A film with its surfaces parallel to the (0001) planes of Co2 Ir2 Ru1 (ca. 10 Å thick, in the ordered crystal's own setting) was studied in optB86b-vdW, where its WF equals 5.64 eV.

Within r2SCAN, the V$_{Bi}$[0] defect (site 1 of 2) in Bi2 Li1 O6 Ru1 (R3) (30-site supercell, all Δμ = 0 relative to the elemental phases) (remark: not the ground state) is found to have an energy of formation of 4.76 eV.

Within LAK, Ir2 Pd1 Y3 (Cmmm) (remark: doubtful: it includes the strain energy of another functional's geometry) is found to have an enthalpy of formation of -0.92 eV per atom.

Within HSE06, Al1 Mg2 Na1 Se4(100) (I$\bar{4}$2m) (6.3 Å thick) is found to have an ionisation energy of 6.02 eV.

Ba1 Cu2 In1 (R$\bar{3}$m) was studied in PET-OMat-S (machine-learned potential), where its enthalpy of formation equals -0.15 eV per atom.

K1 Li1 Te2 Zn1(100) (C2/m) (6.0 Å thick) was studied in LDA, where its CBM depth below vacuum equals 2.28 eV.

A neutral W-on-Te antisite (site 4 of 4) in Nb2WSe2Te4 (P3m1) (36-atom cell, from the pure elements) was studied in r2SCAN (remark: doubtful: it includes the strain energy of another functional's geometry), where its energy of formation equals 3.41 eV.

The v$_{Si}$[0] defect in Si1 V6 W1 (Pm$\bar{3}$) (32-atom supercell) was studied in r2SCAN, where its average displacement of first-nearest-neighbor atoms away from the defect site equals 0.050 Å and its maximum host-atom displacement Δr$_{max}$ equals 0.059 Å.

Ir2 V1 W1 (Imma) was studied in LDA (remark: doubtful: it includes the strain energy of another functional's geometry), where its enthalpy of formation equals -0.32 eV per atom.

Within r2SCAN, the V$_{Hf}$[0] defect (site 1 of 3) in C5 Hf6 (R$\bar{3}$m) (supercell of 33 atoms, under carbon-rich conditions) is found to have an energy of formation of 1.20 eV.

Within HSE06, the (100) surface of MgCdSSe (Pmn21) (10.4 Å film) is found to have a CBM depth below vacuum of 3.53 eV.

Within r²SCAN+rVV10, the Ta$_{Nb}$ defect in Al2 Co4 Nb1 Ti1 (P$\bar{4}$m2) (1 of 4 replaced) is found to have an energy of substitution of -0.14 eV.